According to HSE06, rhombohedral AuRhO2 (space group No. 166) has a theoretical band gap of 1.73 eV. At the MGGAC level, cubic LiNbFeSn (space group No. 216) ((001) plane strained biaxially by +1%) shows a theoretical band gap of 0.85 eV. According to TPSS, cinnabar (mercuric sulfide) (space group No. 154) (P = 1 GPa) has a theoretical band gap of 1.51 eV. In experiments on HgS (hexagonal, P3121) at ambient pressure, the band gap is 2.0 eV (300 K). According to HSE06@PBE, orthorhombic LiHTe (space group No. 26) has a theoretical band gap of 2.70 eV. At the HSEsol level, trigonal AgCu3Al6 (space group No. 156) shows a theoretical band gap of 0.00 eV. At the HSE06 level, orthorhombic YNi2C2 (space group No. 70) shows a theoretical band gap of 0.00 eV. At the r2SCAN+D3(BJ)-ATM+SOC level, monoclinic IrHgS4 (space group No. 10) shows a theoretical band gap of 0.00 eV. At the rVV10 level, triclinic C10H14O4Pt (space group No. 2) (P = 1.5 GPa) shows a theoretical band gap of 2.17 eV. According to HSE06, rhombohedral Li5HF4 (space group No. 166) has a theoretical band gap of 6.54 eV. At the PBEsol+SOC level, UPdZn4 (space group F-43m) shows a theoretical band gap of 0.00 eV. According to HSE06, HfPd6Sn (space group P4/mmm) has a theoretical band gap of 0.00 eV. According to LC-ωPBE, Li2HgSnS2Te2 (space group C2) (+3.6% shear strain between [010] and [001]) has a theoretical band gap of 6.35 eV. At the DD-RSH-CAM level, monoclinic AgAl2S3I (space group No. 8) shows a theoretical band gap of 3.60 eV. At the r2SCAN+rVV10 level, orthorhombic FeCoB2 (space group No. 74) shows a theoretical band gap of 0.00 eV. At the r2SCAN+D3(BJ) level, orthorhombic C6H2Cl2N2O (space group No. 19) (same cell size and shape as C6H2Br2N2O) shows a theoretical band gap of 2.22 eV. At the MS-PBEl level, rhombohedral IrRhNi2Al4 (space group No. 166) shows a theoretical band gap of 0.00 eV. According to PBEsol, orthorhombic PdSi3 (space group No. 59) has a theoretical band gap of 0.00 eV. At the HSE06 level, cubic LaAlF6 (space group No. 225) (uniaxial strain ε = -2% along [110]) shows a theoretical band gap of 9.26 eV. At the HSE06 level, ε-nickel nitride (uniaxial ε_[1-100] = +1%, ε⊥ = 0) shows a theoretical band gap of 0.00 eV. According to HISS+SOC, Y4PdAu2Zn (space group R-3m) has a theoretical band gap of 0.00 eV. According to PBEsol, Fe3Pd3Mn2 (space group Pmmm) (remark: not the ground state) has a theoretical band gap of 0.00 eV. According to N12, tetragonal Ti4CN (space group No. 119) has a theoretical band gap of 0.00 eV. At the HSE06 level, orthorhombic ordered Fe2Si1.5Ge1.5 (space group No. 21) (uniaxial strain ε = -1.5% along [001]) shows a theoretical band gap of 0.71 eV. At the PBEsol level, tetragonal ScAuPb5 (space group No. 123) shows a theoretical band gap of 0.00 eV. At the GLLB-SC level, tetragonal TlHBr2 (space group No. 140) (shear strain of +4.5% between the [110] and [001] directions) shows a theoretical band gap of 4.63 eV. At the optB88-vdW level, D022 VPt3 (space group No. 139) ((001) plane strained biaxially by +2.4%) shows a theoretical band gap of 0.00 eV. At the HSE06 level, cubic Pb2FeMoO6 (space group No. 225) (same cell size and shape as Ba2FeMoO6) (remark: doubtful) shows a theoretical band gap of 0.00 eV. According to LAK, TiW5Ge2 (space group P-4m2) (at 12 GPa) has a theoretical band gap of 0.00 eV. According to PBEsol, cubic ZnTi2O4 (space group No. 227) (+2% equibiaxial strain in (111), other strain components zero) has a theoretical band gap of 0.00 eV. At the rev-vdW-DF2 level, CO2 (space group Pbcn) shows a theoretical band gap of 6.38 eV. At the WC level, hexagonal TaC (tantalum monocarbide) (space group No. 194) (initially NiAs-type) shows a theoretical band gap of 0.00 eV. At the r2SCAN0 level, LaLu2TaO7 (space group Cmcm) (+1.5% biaxial strain in the (001) plane, other dimensions held) shows a theoretical band gap of 6.18 eV.